According to vdW-DF2, a neutral titanium antisite on the iridium site (Ti<sub>Ir</sub>) in tetragonal ordered Zr<sub>0.5</sub>Ti<sub>0.5</sub>IrCoZn (space group P-4m2) (32 atoms per supercell, pure elements as reference) (remark: doubtful: it includes the strain energy of another functional's geometry) has a defect formation enthalpy ΔH<sub>f</sub> of 2.41 eV. According to DFT (PBEsol), a neutral aluminum antisite on the copper site (Al<sub>Cu</sub>) in hexagonal YCu<sub>3</sub>Al<sub>2</sub> (space group P6/mmm) (54 atoms per supercell, pure elements as reference) has a defect formation enthalpy ΔH<sub>f</sub> of -0.17 eV. At the DFT (LDA) level, a neutral vacancy on the copper sublattice (V<sub>Cu</sub>) in hexagonal La<sub>2</sub>Cu<sub>3</sub>Si (space group P6<sub>3</sub>/mmc) (36 atoms per supercell, pure elements as reference) (remark: doubtful: it includes the strain energy of another functional's geometry) shows a defect formation enthalpy ΔH<sub>f</sub> of 0.79 eV. According to hybrid DFT (HSE06), a neutral vacancy on the germanium sublattice (V<sub>Ge</sub>) (site 1 of 2) in tetragonal ordered Y<sub>4</sub>Ge<sub>2.5</sub>Sn<sub>0.5</sub> (space group I-4) (28 atoms per supercell, pure elements as reference) (remark: doubtful: it includes the strain energy of another functional's geometry) has a defect formation enthalpy ΔH<sub>f</sub> of 3.42 eV. At the hybrid DFT (HSE06) level, a neutral niobium self-interstitial (Nb<sub>i</sub>) in rhombohedral LiBa<sub>5</sub>Nb<sub>4</sub>O<sub>15</sub> (space group R-3m) (25 atoms per supercell, pure elements as reference) (remark: doubtful: it includes the strain energy of another functional's geometry) shows a defect formation enthalpy ΔH<sub>f</sub> of 4.23 eV. According to mBEEF, a neutral vacancy on the selenium sublattice (V<sub>Se</sub>) (next to 1 In and 2 Sb) in a sheet of InSbSe<sub>3</sub> (20 atoms per supercell, pure elements as reference) (remark: doubtful: it includes the strain energy of another functional's geometry) has a defect formation enthalpy ΔH<sub>f</sub> of 1.56 eV. According to PET-OMAD-S (machine-learned potential), a neutral Ta-on-Ti antisite in Ti2TaNbC4 (space group Pmmm) (32-atom cell, from the pure elements) has a defect formation enthalpy ΔH<sub>f</sub> of 0.52 eV. At the PET-OMAD-S (machine-learned potential) level, a neutral vacancy on the zirconium sublattice (V<sub>Zr</sub>) in rhombohedral Zr<sub>2</sub>AlN (space group R-3m) (52 atoms per supercell, pure elements as reference) shows a defect formation enthalpy ΔH<sub>f</sub> of 3.45 eV. According to PET-OMAD-S (machine-learned potential), a neutral vacancy on the silicon sublattice (V<sub>Si</sub>) in tetragonal LaRu<sub>2</sub>SiAs (space group I4mm) (25 atoms per supercell, pure elements as reference) has a defect formation enthalpy ΔH<sub>f</sub> of 4.12 eV. According to DFT (PBEsol), a neutral vacancy on the tin sublattice (V<sub>Sn</sub>) in monoclinic ordered Sn<sub>0.5</sub>Si<sub>1.5</sub>GeC (space group C2) (32 atoms per supercell, pure elements as reference) (remark: doubtful) has a defect formation enthalpy ΔH<sub>f</sub> of 2.14 eV. At the DFT (r2SCAN) level, a neutral vacancy on the sulfur sublattice (V<sub>S</sub>) (site 1 of 5) in rhombohedral ordered Mg<sub>0.2</sub>Hg<sub>0.4</sub>Zn<sub>0.4</sub>S (space group R3m) (30 atoms per supercell, pure elements as reference) shows a defect formation enthalpy ΔH<sub>f</sub> of 2.29 eV. At the hybrid DFT (HSE06) level, a neutral Ca interstitial in CaSb (space group P-62m) (36-atom cell, Sb-rich) (remark: doubtful: it includes the strain energy of another functional's geometry) shows a defect formation enthalpy ΔH<sub>f</sub> of 1.67 eV. According to DFT (LDA), neutral interstitial copper (Cu<sub>i</sub>) in rhombohedral ordered InGaS<sub>1.5</sub>Se<sub>1.5</sub> (space group R3) (40 atoms per supercell, pure elements as reference) (remark: doubtful: it includes the strain energy of another functional's geometry) has a defect formation enthalpy ΔH<sub>f</sub> of 0.31 eV. According to hybrid DFT (HSE06), a neutral vacancy on the germanium sublattice (V<sub>Ge</sub>) (site 3 of 3) in rhombohedral ordered Sn<sub>0.4</sub>Ge<sub>0.6</sub>Se<sub>0.4</sub>Te<sub>0.6</sub> (space group R3m) (40 atoms per supercell, pure elements as reference) (remark: doubtful: it includes the strain energy of another functional's geometry) has a defect formation enthalpy ΔH<sub>f</sub> of 0.12 eV. According to PET-MAD-S 1.6 (machine-learned potential), a neutral vacancy on the carbon sublattice (V<sub>C</sub>) (site 2 of 4) in trigonal TaNb<sub>6</sub>MoC<sub>4</sub> (space group P3m1) (48 atoms per supercell, pure elements as reference) has a defect formation enthalpy ΔH<sub>f</sub> of 2.76 eV. At the DFT (PBEsol) level, a neutral vacancy on the germanium sublattice (V<sub>Ge</sub>) (site 3 of 6) in rhombohedral ordered Sn<sub>0.25</sub>Ge<sub>0.75</sub> (space group R3m) (32-site supercell, μ_Ge at the Ge-rich limit) shows a defect formation enthalpy ΔH<sub>f</sub> of 2.15 eV. At the r2SCAN+SOC level, a neutral vacancy on the hafnium sublattice (V<sub>Hf</sub>) (site 2 of 2) in monoclinic Hf<sub>4</sub>NbC<sub>5</sub> (space group C2/m) (30 atoms per supercell, pure elements as reference) (remark: doubtful: it includes the strain energy of another functional's geometry) shows a defect formation enthalpy ΔH<sub>f</sub> of 8.38 eV. According to DFT (r2SCAN), a neutral vacancy on the niobium sublattice (V<sub>Nb</sub>) (site 3 of 5) in orthorhombic Nb<sub>12</sub>Al<sub>3</sub>Sn (space group Pmmm) (32 atoms per supercell, pure elements as reference) has a defect formation enthalpy ΔH<sub>f</sub> of 2.49 eV. According to DFT (r2SCAN), a neutral Al-on-Nb antisite in NbAuAl2 (space group P4/mmm) (32-atom cell, from the pure elements) has a defect formation enthalpy ΔH<sub>f</sub> of 2.11 eV. According to DFT (r2SCAN), a neutral vacancy on the manganese sublattice (V<sub>Mn</sub>) (site 1 of 2) in rhombohedral Mn<sub>4</sub>GeS<sub>8</sub> (space group R-3m) (26 atoms per supercell, pure elements as reference) has a defect formation enthalpy ΔH<sub>f</sub> of 1.60 eV. According to PBEsol+D3(BJ), a neutral vacancy on the potassium sublattice (V<sub>K</sub>) (site 1 of 2) in rhombohedral K<sub>2</sub>TlSbCl<sub>6</sub> (space group R3) (30 atoms per supercell, pure elements as reference) (remark: doubtful: it includes the strain energy of another functional's geometry) has a defect formation enthalpy ΔH<sub>f</sub> of 4.71 eV. At the MACE-MPA-0 (machine-learned potential) level, a neutral O vacancy (site 1 of 7) in Mg3CdZn3O7 (space group Cm) (28-atom cell, from the pure elements) shows a defect formation enthalpy ΔH<sub>f</sub> of 3.80 eV. According to SevenNet-l3i5 (machine-learned potential), a neutral O vacancy (site 1 of 2) in LuSi2TaO8 (space group I-4m2) (36-atom cell, from the pure elements) has a defect formation enthalpy ΔH<sub>f</sub> of 5.63 eV. According to DFT (LDA), a neutral vacancy on the zinc sublattice (V<sub>Zn</sub>) (site 2 of 3) in rhombohedral ordered Hg<sub>0.25</sub>Zn<sub>0.75</sub>S<sub>0.75</sub>Te<sub>0.25</sub> (space group R3m) (32 atoms per supercell, pure elements as reference) (remark: doubtful: it includes the strain energy of another functional's geometry) has a defect formation enthalpy ΔH<sub>f</sub> of 1.83 eV. According to r2SCAN+rVV10, neutral interstitial hydrogen (H<sub>i</sub>) in monoclinic K<sub>2</sub>CdPbO<sub>4</sub> (space group P2/m) (32 atoms per supercell, pure elements as reference) (remark: doubtful: it includes the strain energy of another functional's geometry) has a defect formation enthalpy ΔH<sub>f</sub> of -0.01 eV. At the rev-vdW-DF2 level, a neutral barium self-interstitial (Ba<sub>i</sub>) in trigonal NaBa<sub>2</sub>Ta<sub>3</sub>O<sub>9</sub> (space group P-3m1) (30 atoms per supercell, pure elements as reference) (remark: doubtful: it includes the strain energy of another functional's geometry) shows a defect formation enthalpy ΔH<sub>f</sub> of 9.89 eV. According to DFT (PBEsol), a neutral vacancy on the zinc sublattice (V<sub>Zn</sub>) (4-fold site) in tetragonal Ba<sub>2</sub>Au<sub>4</sub>Zn<sub>3</sub>Ga (space group P-4m2) (30 atoms per supercell, pure elements as reference) has a defect formation enthalpy ΔH<sub>f</sub> of 0.74 eV. At the r2SCAN+SOC level, a neutral Si vacancy (site 1 of 8) in TiV2WSi8 (space group P2) (36-atom cell, from the pure elements) shows a defect formation enthalpy ΔH<sub>f</sub> of 1.53 eV. At the hybrid DFT (HSE06) level, neutral interstitial hydrogen (H<sub>i</sub>) in monoclinic YWO<sub>4</sub> (space group C2/c) (24 atoms per supercell, pure elements as reference) (remark: doubtful: it includes the strain energy of another functional's geometry) shows a defect formation enthalpy ΔH<sub>f</sub> of -0.02 eV. At the DFT (PBEsol) level, a neutral Au vacancy in Co3AuN (space group Pm-3m) (35-atom cell, from the pure elements) shows a defect formation enthalpy ΔH<sub>f</sub> of 1.56 eV. At the hybrid DFT (HSE06) level, a neutral scandium self-interstitial (Sc<sub>i</sub>) in trigonal AcScTeO<sub>6</sub> (space group P312) (27 atoms per supercell, pure elements as reference) (remark: doubtful: it includes the strain energy of another functional's geometry) shows a defect formation enthalpy ΔH<sub>f</sub> of -2.08 eV. According to hybrid DFT (HSE06), a neutral vacancy on the lanthanum sublattice (V<sub>La</sub>) in orthorhombic BaLaAuTe<sub>3</sub> (space group Cmcm) (36 atoms per supercell, pure elements as reference) (remark: doubtful: it includes the strain energy of another functional's geometry) has a defect formation enthalpy ΔH<sub>f</sub> of 7.31 eV.